La5Mg (P4/mmm) was studied in r2SCAN, where its net magnetic moment equals 0.00 μB per atom.
Within r2SCAN, hexagonal K₃O₇Si₂Sm (P6₃/mcm) is found to have a bulk modulus of 90 GPa.
Within r2SCAN, tetragonal Fe₄IrNiSi₂ (P4̄m2) is found to have a states at Fermi level with spin-orbit coupling of 0.36 per eV per atom and a cohesive energy with spin-orbit coupling of 5.16 eV/atom.
Within r2SCAN+rVV10, tetragonal Ba₅PtSe₄ (I4/mmm) is found to have a mean electron effective mass of 0.35 electron masses.
Within HSE06, SrPtS3 (Pnma) is found to have a calculated least direct gap of 1.81 eV, a calculated band gap with spin-orbit coupling of 1.38 eV and a calculated least direct gap with spin-orbit coupling of 1.85 eV.
Ti2AuGa3 (Imm2) was studied in r2SCAN, where its field gradient Vzz (Ti) equals -6.20 ×10²¹ V/m², its field gradient's asymmetry (Ti) equals 0.09, its quadrupole coupling size (Ti) equals 37.0 MHz and its highest NQR line (Ti) equals 7.93 MHz.
tetragonal CaNSnY₂ (P4/mmm) was studied in r2SCAN, where its nearest neighbours (Y–N) equals 2.40 Å, its nearest neighbours (Ca–N) equals 2.42 Å and its nearest neighbours (Ca–Sn) equals 3.39 Å.
Within HSE06, Na2AmO2(BO3) (Cmcm) is found to have a calculated least direct gap of 2.58 eV.
Within r2SCAN, tetragonal Mg₃RuSc₄ (P4/mmm) is found to have a states at the Fermi level per eV per atom of its element (Sc 3d) of 0.77 and a states at the Fermi level per eV per atom of its element (Ru 4d) of 0.11.
tetragonal Mo₂NaO₈Pu (I4̄) was studied in r2SCAN, where its effective density of valence states at 300 K equals 1.5e+21 per cm³, its distance to the next valence band of its spin equals 0.27 eV and its distance to the valence top of the other spin equals 2.85 eV.
monoclinic F₄Fr₂O₂Os (C2/m) was studied in r2SCAN, where its electron density of states mass equals 9.8 m_e, its effective density of conduction states at 300 K equals 7.7e+20 per cm³, its distance to the next conduction band equals 0.06 eV, its hole mass equals 38 m_e, its hole density of states mass equals 31 m_e and its effective density of valence states at 300 K equals 4.3e+21 per cm³.
Li5NbO5 (C2/m) was studied in GW (G0W0@r2SCAN), where its calculated band gap equals 5.43 eV.